First-principles data

According to SG4, a (110)-oriented surface of Rh2NiGa3 [P4/mmm, No. 123] (thickness t = 8.5 Å) has a work function of 4.70 eV.
According to PBEsol+DMFT, a (001)-oriented surface of ZrMnGe [I4/mmm, No. 139] (thickness t = 13.5 Å) has a largest lasting magnetic moment of any d shell in the paramagnetic regime of 2.905 μB and a max. instantaneous d moment of 3.259 μB.
According to DFT-r2SCAN, YScRhPd [Imm2, No. 44] has a polycrystalline shear wave velocity of 2.095 km s⁻¹ and a Debye temperature Θ_D from the average sound velocity of 263.8 K.
At the DFT-r2SCAN level, a (001)-oriented surface of LiTiSi2O6 clinopyroxene [C2/c, No. 15] (thickness t = 9.9 Å) shows a surface energy γ of 1.70 J/m².
According to DFT-PBEsol, a (010)-oriented surface of monoclinic wolframite-type CuWO4 (thickness t = 11.0 Å) (remark: not the ground state) has a maximum local spin moment of 0.638 μB.
At the DFT-HSE06 level, the (010) surface of RbSbS2 [P-1] (9.2 Å film) shows an ionization potential (IP) of 5.43 eV.
At the DFT-r2SCAN level, the neutral C interstitial (C_i) in Sr2NiCuAs2 [P-6m2, No. 187] (24-atom supercell) (remark: doubtful) shows a near-Fermi-level density of states (DOS, window half-width ≈ 0.4 eV) of 0.327 states/eV per atom.
At the DFT-PBEsol level, a Te dopant on a S site (Te_S) (site 2 of 3) in wurtz-stannite Cu2MnSiS4 (1 out of 16) shows a ΔE_sub of 1.47 eV.